Calculated properties

* third transition state in the aqueous cleavage of the B-N bond of B(NH2)(OH)-NHB(NH2)2 (a cluster model of boron nitride) by water, 3 further explicit waters, in pure water, associative path; at this point: H transfer: B3LYP-D4/C-PCM interatomic distance r(B-N) for the bond to the departing group 1.568 Å, magnitude of the imaginary wavenumber 979 1/cm
* gas-phase ligand exchange BCl3 + Si(CH3)3(N(CH3)2) → BCl2N(CH3)2 + SiCl(CH3)3: ωB97X-D3(BJ) B–N internuclear separation for the new bond in the first-listed product 1.39 Å, Mayer bond order (MBO) of the newly formed B–N bond in the first product 1.48, Hirshfeld charge q(B) in the first product 0.16 e, interatomic distance R(Si-Cl) of the newly created bond in the second product 2.08 Å, Mayer bond order of the new Si-Cl bond in the second product 1.09, Hirshfeld charge on Si in the second product 0.39 e
* the transition state of the gas-phase ligand exchange Sn(N(CH3)2)4 + BH3 → SnH(N(CH3)2)3 + BH2N(CH3)2, singlet path: ωB97X-D3(BJ) B-N distance (forming bond) 1.49 Å, Mayer's bond order for the nascent boron-nitrogen bond 0.95
* the third intermediate in the aqueous cleavage of the B-N bond of B(NH2)2-NHB(NH2)2 (a cluster model of boron nitride) by HF2⁻, 3 further explicit waters, etchant at 1 mol/L, associative path; at this point: adduct: B3LYP-D4/C-PCM interatomic distance r(B-N) for the bond to the departing group 1.629 Å, new-bond length d(B–F) 1.470 Å, angle between the newly bound group and the leaving group at the reaction center 102 deg